Simulation summary

Crystal	Symmetry	Method	Result
ordered K1.5Li0.5MoO4	#164	r2SCAN	nearest neighbours (Mo–O) 1.76 Å; nearest neighbours (Li–O) 2.23 Å; nearest neighbours (K–O) 2.54 Å
ScZrBi	#129	r2SCAN	nearest neighbours (Sc–Bi) 3.00 Å; nearest neighbours (Zr–Zr) 3.03 Å
Ti2Pd6Cu	Fmmm	r2SCAN	nearest neighbours (Ti–Pd) 2.52 Å; nearest neighbours (Pd–Cu) 2.62 Å
ordered Na0.5Li0.5YF4	#63	r2SCAN	nearest neighbours (Li–F) 1.90 Å; nearest neighbours (Y–F) 2.19 Å; nearest neighbours (Na–F) 2.22 Å
ScNbN2	#194	r2SCAN	nearest neighbours (Sc–N) 2.20 Å; nearest neighbours (Nb–N) 2.22 Å
C16H20Gd2O20S2	P-1	r2SCAN+rVV10	nearest neighbours (H–O) 0.97 Å; nearest neighbours (H–C) 1.08 Å; nearest neighbours (C–O) 1.25 Å; nearest neighbours (C–C) 1.39 Å; nearest neighbours (O–S) 1.45 Å; nearest neighbours (Gd–O) 2.34 Å
La2Cu3Ag	#69	r2SCAN	nearest neighbours (Cu–Cu) 2.47 Å; nearest neighbours (Cu–Ag) 2.62 Å; nearest neighbours (La–Cu) 3.12 Å; nearest neighbours (La–Ag) 3.20 Å
Ni6Zn2C	#123	r2SCAN	nearest neighbours (Ni–C) 1.84 Å; nearest neighbours (Ni–Ni) 2.47 Å; nearest neighbours (Ni–Zn) 2.48 Å
TlUH2Br8	#2	r2SCAN+rVV10	nearest neighbours (H–Br) 1.45 Å; nearest neighbours (U–Br) 2.65 Å; nearest neighbours (Tl–Br) 3.26 Å
MnPt9Sb2	#123	r2SCAN	nearest neighbours (Mn–Pt) 2.78 Å; nearest neighbours (Pt–Pt) 2.78 Å; nearest neighbours (Pt–Sb) 2.78 Å
V2PdN	#160	r2SCAN	nearest neighbours (V–N) 1.97 Å; nearest neighbours (V–Pd) 2.71 Å
RbYSeS	#186	r2SCAN+rVV10	nearest neighbours (Y–S) 2.78 Å; nearest neighbours (Y–Se) 2.87 Å; nearest neighbours (Rb–S) 3.32 Å
Sr8Sb5I	I-4	r2SCAN+rVV10	nearest neighbours (Sr–Sb) 3.26 Å; nearest neighbours (Sr–I) 3.46 Å
Ba2HfNbN4	P4mm	r2SCAN	nearest neighbours (Nb–N) 1.85 Å; nearest neighbours (Hf–N) 1.98 Å; nearest neighbours (Ba–N) 2.78 Å
CaC2	#12	r2SCAN	nearest neighbours (C–C) 1.25 Å; nearest neighbours (Ca–C) 2.57 Å
C32H34Cl4O6W2	#2	r2SCAN+rVV10	nearest neighbours (H–C) 1.08 Å; nearest neighbours (C–O) 1.15 Å; nearest neighbours (C–C) 1.23 Å; nearest neighbours (C–Cl) 1.77 Å; nearest neighbours (W–C) 1.99 Å
Li3W(PO4)2	#12	r2SCAN+U	nearest neighbours (P–O) 1.50 Å; nearest neighbours (Li–O) 1.92 Å; nearest neighbours (W–O) 2.13 Å
Sr2PtSn6	#38	r2SCAN	nearest neighbours (Pt–Sn) 2.63 Å; nearest neighbours (Sn–Sn) 2.84 Å; nearest neighbours (Sr–Sn) 3.44 Å
cubic Laves phase TbMn2	-	r2SCAN	nearest neighbours (Mn–Mn) 2.77 Å; nearest neighbours (Tb–Mn) 3.25 Å
NaAgMgF4	#74	r2SCAN	nearest neighbours (Mg–F) 1.95 Å; nearest neighbours (Na–F) 2.25 Å; nearest neighbours (Ag–F) 2.31 Å
Mg2ZrCo9	R-3m	r2SCAN	nearest neighbours (Co–Co) 2.38 Å; nearest neighbours (Zr–Co) 2.78 Å; nearest neighbours (Mg–Co) 2.79 Å
CsBa2PuO6	#14	r2SCAN+U	nearest neighbours (Pu–O) 1.99 Å; nearest neighbours (Ba–O) 2.64 Å; nearest neighbours (Cs–O) 2.81 Å
Ti5CuZn2	#139	r2SCAN	nearest neighbours (Ti–Cu) 2.78 Å; nearest neighbours (Ti–Zn) 2.78 Å
Pb4EuSb3O13	#8	r2SCAN	nearest neighbours (Sb–O) 1.94 Å; nearest neighbours (Eu–O) 2.27 Å; nearest neighbours (Pb–O) 2.29 Å